{"formula": "cadmium manganese osmium oxide (Cd2MnOsO6)", "sg": "P21/m, #11", "xc": "DFT (r2SCAN)", "largest atomic magnetic moment [μB]": 3.21, "magnetisation μ_0M [T]": 0.00, "magnetic energy difference ΔE = E_other − E_FM (lowest-energy other order) [meV per magnetic atom]": -85}
{"formula": "potassium copper chromium fluoride (K2CuCrF6)", "sg": "Fm-3m, #225", "xc": "r²SCAN+rVV10", "largest atomic magnetic moment [μB]": 2.48, "magnetisation μ_0M [T]": 0.00, "magnetic energy difference ΔE = E_other − E_FM (lowest-energy other order) [meV per magnetic atom]": -1}